First-principles data

With r2SCAN, we obtain for a Ru1 Sc1 Zr7(123̄2) slab (R3, No. 146) an E_surf of 1.63 J/m^2.
Calculations on an As3 Sc5 Te2(011̄2) slab (R3̄m, No. 166) with r2SCAN yield an E_surf of 0.88 J/m^2.
With r2SCAN, we obtain for a B4 Mn1 Th1(110) slab (Pbam, No. 55) an E_surf of 2.47 J/m^2.
Calculations on a B5 Ge1 Si1(001) slab (C2, No. 5) with r2SCAN+rVV10 yield an E_surf of 2.70 J/m^2.
With r2SCAN, we obtain for a B8 Hf3 V1(0001) slab (P6/mmm, No. 191) an E_surf of 3.72 J/m^2.
Calculations on a La3 Mn4 Sn4 Sr1(001) slab (P4/nmm, No. 129) with r2SCAN yield an E_surf of 0.37 J/m^2.
With r2SCAN+rVV10, we obtain for an I3 Sb2 Tl1(203) slab (C2/m, No. 12) an E_surf of 0.18 J/m^2.
With r2SCAN, we obtain for a Fe3 Mn3 Si2(011̄5) slab (R3m, No. 160) an E_surf of 2.00 J/m^2.